Simulation summary

Ti5Si3 (P63/mcm), 0.2 at.% excess Ti; RPBE + dilute-defect thermodynamics (remark: the same calculation in r2SCAN missed its lab check on diffusion in compounds); effective diffusion activation energy, Si vacancy mechanism, c direction, 300 °C, including vacancy formation and migration 3.16 eV; effective diffusion activation energy, Ti vacancy mechanism, c direction, 300 °C, including vacancy formation and migration 4.56 eV; E<sub>a</sub> = E<sub>f</sub> + E<sub>m</sub> for diffusion along [001] mediated by Ti antisite-vacancy pairs at 300 °C, effective value 2.93 eV; effective E<sub>a</sub> of diffusion by the divacancy mechanism at 300 °C, c direction, sum of formation and migration energies 4.68 eV; apparent activation energy for diffusion parallel to c by the Si interstitial mechanism at 300 °C, formation and migration energies combined 4.75 eV; apparent activation energy for diffusion parallel to c by the Ti interstitial mechanism at 300 °C, formation and migration energies combined 2.71 eV
Rh<sub>2</sub>Si (Pnma), 0.2 atomic percent excess rhodium; RPBE + dilute-defect thermodynamics (remark: the same calculation in r2SCAN missed its lab check on diffusion in compounds; a lower path may exist); effective diffusion activation energy, Si vacancy mechanism, c direction, 300 °C, including vacancy formation and migration 3.37 eV; E<sub>a</sub> = E<sub>f</sub> + E<sub>m</sub> for diffusion along [001] mediated by Rh antisite-vacancy pairs at 300 °C, effective value 3.01 eV; effective E<sub>a</sub> of diffusion by the divacancy mechanism at 300 °C, c direction, sum of formation and migration energies 3.32 eV
Ni2Si (Pnma), 0.2 at.% excess Ni; RPBE + dilute-defect thermodynamics (remark: the same calculation in r2SCAN missed its lab check on diffusion in compounds; a lower path may exist); E<sub>a</sub>^eff (V_Si, a axis, 300 °C), formation + migration 2.26 eV; apparent a-axis diffusion activation energy at 300 °C, Ni antisite–vacancy complex mechanism, formation plus migration 2.37 eV; Q<sub>eff</sub> for a-axis diffusion via divacancies at 300 °C, E<sub>f</sub> + E<sub>m</sub> 2.21 eV
TiSi<sub>2</sub> (Cmcm), 0.2 atomic percent excess silicon; RPBE + dilute-defect thermodynamics (remark: the same calculation in r2SCAN missed its lab check on diffusion in compounds); effective diffusion activation energy, Si vacancy mechanism, c direction, 300 °C, including vacancy formation and migration 1.47 eV; apparent activation energy for diffusion parallel to c by the Si interstitial mechanism at 300 °C, formation and migration energies combined 4.58 eV
W5Si3 (I4/mcm), 0.2 at.% excess W; r²SCAN + dilute-defect thermodynamics (remark: this method missed its lab check on diffusion in compounds; a lower path may exist); effective activation energy for Si-vacancy-mediated diffusion in the basal plane at 300 °C (formation + migration) 6.26 eV; E<sub>a</sub> = E<sub>f</sub> + E<sub>m</sub> for diffusion in the ab plane mediated by Si antisite-vacancy pairs at 300 °C, effective value 7.38 eV; E<sub>a</sub> = E<sub>f</sub> + E<sub>m</sub> for diffusion in the ab plane mediated by W antisite-vacancy pairs at 300 °C, effective value 5.78 eV; basal-plane apparent activation energy for diffusion by the W interstitial mechanism at 300 °C, formation plus migration 7.07 eV
LuSi (Cmcm), 0.2 at.% excess Si; r²SCAN + dilute-defect thermodynamics (remark: this method missed its lab check on diffusion in compounds; a lower path may exist); sum of effective vacancy formation and migration energies for Si vacancy diffusion along b at 300 °C 7.86 eV; total effective activation energy Q<sub>b</sub> for diffusion parallel to the b axis by the Lu antisite/vacancy defect pair at 300 °C, sum of formation and migration terms 13.60 eV; total effective activation energy Q<sub>b</sub> for diffusion parallel to the b axis by the Si antisite/vacancy defect pair at 300 °C, sum of formation and migration terms 2.44 eV; effective activation energy for divacancy-mediated diffusion along the b axis at 300 °C (formation + migration) 5.48 eV
NiSi (Pnma), 0.2 at.% excess Ni; PBEsol + dilute-defect thermodynamics (remark: the same calculation in r2SCAN missed its lab check on diffusion in compounds); E<sub>a</sub>^eff (V_Si, a axis, 300 °C), formation + migration 2.30 eV; Q<sub>eff</sub> for a-axis diffusion via divacancies at 300 °C, E<sub>f</sub> + E<sub>m</sub> 3.60 eV; effective activation energy for Ni interstitial-mediated diffusion along the a axis at 300 °C (formation + migration) 2.50 eV; effective activation energy for Si interstitial-mediated diffusion along the a axis at 300 °C (formation + migration) 5.40 eV
Hf<sub>2</sub>Si (I4/mcm), 0.2 atomic percent excess silicon; r²SCAN + dilute-defect thermodynamics (remark: this method missed its lab check on diffusion in compounds; a lower path may exist); effective activation energy for Si-vacancy-mediated diffusion in the basal plane at 300 °C (formation + migration) 10.93 eV; E<sub>a</sub> = E<sub>f</sub> + E<sub>m</sub> for diffusion in the ab plane mediated by Hf antisite-vacancy pairs at 300 °C, effective value 16.18 eV; E<sub>a</sub> = E<sub>f</sub> + E<sub>m</sub> for diffusion in the ab plane mediated by Si antisite-vacancy pairs at 300 °C, effective value 5.08 eV; in-plane (⟂ c) effective diffusion activation energy at 300 °C, divacancy mechanism, including formation and migration terms 8.80 eV; basal-plane apparent activation energy for diffusion by the Hf interstitial mechanism at 300 °C, formation plus migration 8.77 eV; basal-plane apparent activation energy for diffusion by the Si interstitial mechanism at 300 °C, formation plus migration 4.51 eV
ScSi (Cmcm), 0.2 atomic percent excess scandium; RPBE + dilute-defect thermodynamics (remark: the same calculation in r2SCAN missed its lab check on diffusion in compounds; a lower path may exist); sum of effective vacancy formation and migration energies for Si vacancy diffusion along b at 300 °C 4.12 eV; total effective activation energy Q<sub>b</sub> for diffusion parallel to the b axis by the Si antisite/vacancy defect pair at 300 °C, sum of formation and migration terms 10.96 eV; effective activation energy for divacancy-mediated diffusion along the b axis at 300 °C (formation + migration) 5.06 eV; apparent activation energy for b-axis diffusion at 300 °C, Si interstitial mechanism, formation plus migration 6.32 eV
Ta<sub>2</sub>Si (I4/mcm), 0.2 atomic percent excess silicon; r²SCAN + dilute-defect thermodynamics (remark: this method missed its lab check on diffusion in compounds); effective diffusion activation energy, Si vacancy mechanism, c direction, 300 °C, including vacancy formation and migration 5.95 eV; effective diffusion activation energy, Ta vacancy mechanism, c direction, 300 °C, including vacancy formation and migration 4.90 eV; E<sub>a</sub> = E<sub>f</sub> + E<sub>m</sub> for diffusion along [001] mediated by Ta antisite-vacancy pairs at 300 °C, effective value 12.36 eV; effective E<sub>a</sub> of diffusion by the divacancy mechanism at 300 °C, c direction, sum of formation and migration energies 6.88 eV; apparent activation energy for diffusion parallel to c by the Si interstitial mechanism at 300 °C, formation and migration energies combined 4.57 eV; apparent activation energy for diffusion parallel to c by the Ta interstitial mechanism at 300 °C, formation and migration energies combined 9.85 eV
ZrSi (Cmcm), 0.2 atomic percent excess silicon; PBEsol + dilute-defect thermodynamics (remark: the same calculation in r2SCAN missed its lab check on diffusion in compounds); E<sub>a</sub>^eff (V_Si, a axis, 300 °C), formation + migration 7.82 eV; apparent a-axis diffusion activation energy at 300 °C, Zr antisite–vacancy complex mechanism, formation plus migration 14.36 eV; Q<sub>eff</sub> for a-axis diffusion via divacancies at 300 °C, E<sub>f</sub> + E<sub>m</sub> 6.18 eV; effective activation energy for Si interstitial-mediated diffusion along the a axis at 300 °C (formation + migration) 4.43 eV
TaSi<sub>2</sub> (P6<sub>2</sub>22), 0.2 atomic percent excess tantalum; r²SCAN + dilute-defect thermodynamics (remark: this method missed its lab check on diffusion in compounds); effective activation energy for Si-vacancy-mediated diffusion in the basal plane at 300 °C (formation + migration) 1.50 eV; E<sub>a</sub> = E<sub>f</sub> + E<sub>m</sub> for diffusion in the ab plane mediated by Ta antisite-vacancy pairs at 300 °C, effective value 2.49 eV; basal-plane apparent activation energy for diffusion by the Si interstitial mechanism at 300 °C, formation plus migration 5.65 eV